DFT results

1. V6CrSi (space group Pm-3): r²SCAN unscreened plasma energy of free electrons 2.35 eV, lowest plasmon 21.44 eV, plasmonic quality −ε1/ε2 at 633 nm 0.13, sunlight absorbed by an opaque piece 34 %, daylight through a 10 nm film 14 %, mean interband ε2 from 800 to 2500 nm 76
2. TiPt2Zn3 (space group C2/m): r²SCAN unscreened plasma energy of free electrons 3.07 eV, least unscreened plasma energy over polarisations 1.80 eV, lowest plasmon 13.13 eV, sunlight absorbed by an opaque piece 43 %, daylight through a 10 nm film 17 %, width of hyperbolic range 0.00 eV
3. Pd4Pt4In (space group I4/mmm): r²SCAN unscreened plasma energy of free electrons 5.71 eV, least unscreened plasma energy over polarisations 5.45 eV, lowest plasmon 22.03 eV, plasmonic quality −ε1/ε2 at 633 nm 0.82, sunlight absorbed by an opaque piece 26 %, daylight through a 10 nm film 23 %
4. La4SbTe2S (space group P2/m): r2SCAN+rVV10 unscreened plasma energy of free electrons 2.88 eV, least unscreened plasma energy over polarisations 2.47 eV, lowest plasmon 13.70 eV, sunlight absorbed by an opaque piece 60 %, daylight through a 10 nm film 62 %, width of hyperbolic range 0.00 eV
5. MgTaPd14 (space group P4/mmm): r²SCAN unscreened plasma energy of free electrons 4.12 eV, least unscreened plasma energy over polarisations 3.80 eV, plasmonic quality −ε1/ε2 at 633 nm 0.35, sunlight absorbed by an opaque piece 33 %, daylight through a 10 nm film 18 %, width of hyperbolic range 0.00 eV
6. YPd5Si2 (space group Immm): r²SCAN unscreened plasma energy of free electrons 3.82 eV, least unscreened plasma energy over polarisations 3.15 eV, lowest plasmon 14.60 eV, plasmonic quality −ε1/ε2 at 633 nm 0.33, sunlight absorbed by an opaque piece 38 %, daylight through a 10 nm film 27 %
7. YCu3Zn (space group I4mm): r²SCAN unscreened plasma energy of free electrons 5.98 eV, least unscreened plasma energy over polarisations 5.55 eV, lowest plasmon 12.21 eV, plasmonic quality −ε1/ε2 at 633 nm 1.6, sunlight absorbed by an opaque piece 25 %, daylight through a 10 nm film 43 %
8. BaPuTi2O6 (space group P4/mmm): r2SCAN+U unscreened plasma energy of free electrons 2.37 eV, lowest plasmon 1.22 eV, width of clear window above plasmon 0.29 eV, sunlight absorbed by an opaque piece 77 %, daylight through a 10 nm film 89 %, mean interband ε2 from 800 to 2500 nm 2.2
9. Ba3Zn4Al4 (space group I-43m): r²SCAN unscreened plasma energy of free electrons 3.71 eV, lowest plasmon 10.62 eV, sunlight absorbed by an opaque piece 40 %, daylight through a 10 nm film 24 %, mean interband ε2 from 800 to 2500 nm 38
10. YMgPd2Ga2 (space group P-3m1): r²SCAN unscreened plasma energy of free electrons 6.04 eV, least unscreened plasma energy over polarisations 5.16 eV, lowest plasmon 13.57 eV, plasmonic quality −ε1/ε2 at 633 nm 1.2, sunlight absorbed by an opaque piece 31 %, daylight through a 10 nm film 47 %
11. Ti2IrPtCu2In2 (space group P-4m2): r²SCAN unscreened plasma energy of free electrons 2.94 eV, least unscreened plasma energy over polarisations 2.87 eV, lowest plasmon 13.68 eV, sunlight absorbed by an opaque piece 49 %, daylight through a 10 nm film 26 %, width of hyperbolic range 0.00 eV
12. La2Ni4Ge3As (space group P4mm): r²SCAN unscreened plasma energy of free electrons 4.20 eV, least unscreened plasma energy over polarisations 3.83 eV, lowest plasmon 14.91 eV, sunlight absorbed by an opaque piece 48 %, daylight through a 10 nm film 35 %, width of hyperbolic range 0.00 eV